Simulation summary

methylated amorphous SiO2 (a model of SiOCH), with 2.8 Si-CH3 and 1.4 OH per nm², carrying the product of O-H* + MoCp2H2 → O-MoH2(C5H5)* + CpH, reaction MoH2(C5H5)* + H2 → MoH3* + CpH, in-plane cell area 1.45 nm²
functional: ωB97M-V//r2SCAN+rVV10
remark: not checked against measurements; one patch of a glass that a learned potential made; the slab may have a lower form
net reaction energy with reactants and products at infinite separation: 3.06 eV

amorphous HfO$_2$ with 6.7×10¹⁴ OH/cm², reaction SiMe2(C2H4CF3)(NMe2) → SiMe2(C2H4CF3)* + NMe2* (SiMe2(C2H4CF3)(NMe2) = (dimethylamino)dimethyl(3,3,3-trifluoropropyl)silane), in-plane cell area 1.19 nm²
functional: rev-vdW-DF2//r2SCAN+rVV10
remark: not checked against measurements; one patch of a glass that a learned potential made; other bonds change too
ΔE$_r$ for forming the adsorbed products from the non-interacting reactants: -0.32 eV

4H-SiC(0001) with 1 ML of H (one atop each surface Si), reaction Si-H* + Ru(PhEt)(Et-chd) → Si-Ru(Et-chd)(PhEt·H)* (Ru(PhEt)(Et-chd) = (1-ethyl-1,4-cyclohexadiene)(ethylbenzene)ruthenium), in-plane cell area 0.98 nm²
functional: HSE06-D3(BJ)//r2SCAN+rVV10
remark: not checked against measurements; on the hexagonally stacked one of this polytype's two terraces
ΔE$_r$ for forming the adsorbed products from the non-interacting reactants: 1.46 eV

amorphous Al$_2$O$_3$ with 7.2×10¹⁴ OH/cm², reaction O-[C3H9Si]* + InCp → O-In* + [C3H9Si]C5H5 (InCp = (cyclopentadienyl)indium) at a full inhibitor layer of (dimethylamino)trimethylsilane (bound by SiMe3(NMe2) + H* → SiC3H9* + C2H7N; 2.7 per nm²), in-plane cell area 1.11 nm²
functional: ωB97M-V//r2SCAN+rVV10
remark: not checked against measurements; one patch of a glass that a learned potential made; the slab has a lower form
ΔE$_r$ for forming the adsorbed products from the non-interacting reactants: 1.00 eV
net reaction energy with reactants and products at infinite separation: 1.89 eV

bare Pt(111) surface, reaction [C2H3O2]* + MoO2Cl2 → Cl* + [C2H3O2]MoO2Cl* at a full inhibitor layer of acetic acid (bound by AcOH → C2H3O2* + ½ H2; 7.2 per nm²), in-plane cell area 1.67 nm²
functional: r2SCAN+rVV10
remark: not checked against measurements; a product has no bond to the surface, and might desorb
ΔE$_r$ for forming the adsorbed products from the non-interacting reactants: -0.41 eV

bare W(110) surface, reaction C8H20NSi* → CH2* + C7H18NSi* at a full inhibitor layer of (tert-butyl)(dimethylamino)dimethylsilane (bound by SiMe2(tBu)(NMe2) → SiC8H20N* + ½ H2; 2.0 per nm²), in-plane cell area 1.48 nm²
functional: rev-vdW-DF2//r2SCAN+rVV10
remark: r2SCAN+rVV10 missed its lab check on layers' densities and losses; the products may lie far above their lowest places
reaction energy to the adsorbed products: 0.06 eV

amorphous Si3N4 with 4.3 NH2 and 4.3 NH per nm², reaction N-H* + HfCl4 → N-HfCl3* + HCl at a full inhibitor layer of pinacolborane (bound by HBpin + H* → BC6H12O2* + H2; 1.7 per nm²), 1.16 nm² cell
functional: optB88-vdW//r2SCAN+rVV10
remark: not checked against measurements; its edge-sharing tetrahedra may be unusually reactive; one patch of a glass that a learned potential made; the slab has a lower form
ΔE$_r$ for forming the adsorbed products from the non-interacting reactants: -0.75 eV

clean (100)-oriented TiN surface, reaction [C2H6N]* + Mo(CO)6 → [C2H6N]Mo(CO)5* + CO at a full inhibitor layer of bis(dimethylamino)dimethylsilane (bound by SiMe2(NMe2)2 → SiC4H12N* + C2H6N*; 1.1 per nm²), in-plane cell area 1.78 nm²
functional: rev-vdW-DF2//r2SCAN+rVV10
remark: not checked against measurements; other bonds change too
ΔE$_r$ for forming the adsorbed products from the non-interacting reactants: -0.24 eV
net reaction energy with reactants and products at infinite separation: 0.79 eV